Simulation summary

Calculations on Fe substituting for Ru in Na4RuH6 [R-3c] (1 in 4) with PET-OMat-S (machine-learned potential) yield a substitution energy of 0.93 eV.
With DFT-HSE06, we obtain for the (100) surface of BaZnO₂ (barium zincate) [Pna2₁, no. 33] (6.3 Å thin film) an average nearest-neighbor distance ⟨dNN⟩ of 2.011 Å, a film thickness measured between the outermost atomic centers of 5.844 Å and a smallest interatomic separation of 1.829 Å.
With DFT-PBEsol, we obtain for La3IrAu [Cmcm] a DOS near EF (about ±0.4 eV) of 0.940 states/eV per atom.
Calculations on the (11-20) surface of RhCu₂Al₃ [P-3m1, no. 164] (4.2 Å thin film) with DFT-PBEsol (remark: doubtful) yield a DOS near EF (about ±0.2 eV) of 0.390 states/eV per atom.
Calculations on Pb6SnS7 [R-3] with r2SCAN+SOC yield a calculated E_LUMO − E_HOMO of 0.048 eV.
With DFT-r2SCAN, we obtain for Hf2Nb2In [I4/mmm] a lattice parameter a of 3.432 Å and a c lattice constant of 17.21 Å.
Calculations on MnZnTi₂O₆ [R3, no. 146] with DFT-HSE06 yield a calculated largest eigenvalue gap in the neighborhood of the Fermi level of 3.198 eV, a calculated E_LUMO − E_HOMO of 3.198 eV and a largest local magnetic moment (spin contribution) of 4.325 μ_B.
With HISS, we obtain for the (010) surface of ordered CdS₀.₂Se₀.₄Te₀.₄ [Cm, no. 8] (4.4 Å thin film) a VBM depth below vacuum of 6.41 eV.